First-principles data

In4Ga2Te3Se3 (Cm), sheet, 2 layers by SOGGA (remark: doubtful) → ionization potential (IP) 5.0 eV
Ca2PbSnO6 (P21/c), (010) surface, 8.7 Å film by hybrid DFT (HSE06) → ionization potential (IP) 7.2 eV
ScAgTe2O8 (Cmmm), (010) surface, 3.6 Å film by hybrid DFT (HSE06) → ionization potential (IP) 6.4 eV
Ca2ZnO3 (Cmc21), (110) surface, 11.2 Å film by r²SCAN+D3(BJ) (remark: doubtful: the cells may differ in a second way, such as a distortion that only some of them made, so their differences needn't come from the stated change) → ionization potential (IP) 3.6 eV
K2MnCl4Br2 (I4/mmm, tetragonal), (101) facet, slab thickness = 17.0 Å by DFT (r2SCAN) → ionization potential (IP) 6.7 eV
BaSbSe2F (P21/c), sheet, 1 layer by HSE12+SOC → ionization potential (IP) 6.2 eV
Ca2CdSb2 (Cmc2_1, orthorhombic), (010) facet, slab thickness = 8.6 Å by DFT (PBEsol) → ionization potential (IP) 3.2 eV
SbSe2 (C2/m, monoclinic), free-standing 2D crystal, 1 layer thick by r²SCAN+D3(BJ) → ionization potential (IP) 5.2 eV
Mg2AgAlS4 (I-42m), (100) surface, 11.3 Å film by HSE12s → ionization potential (IP) 7.0 eV
Cs2MnSnTe4 (Fddd, orthorhombic), (001) facet, slab thickness = 12.7 Å by DFT (PBEsol) → ionization potential (IP) 4.1 eV
Ag2SnSTe2 (Cmc21), (100) surface, 19.9 Å film by DFT (PBEsol) → ionization potential (IP) 4.9 eV
Lu2O3 (R-3c, rhombohedral), (0001) facet, slab thickness = 9.8 Å by DFT (r2SCAN) → ionization potential (IP) 3.4 eV
ordered Sc0.5Ga0.5N (Cm, monoclinic), (010) facet, slab thickness = 5.1 Å by DFT (r2SCAN) → ionization potential (IP) 4.5 eV
ordered AlP0.5Sb0.5 (R3m, rhombohedral), (11-20) facet, slab thickness = 10.3 Å by DFT (PBEsol) → ionization potential (IP) 5.0 eV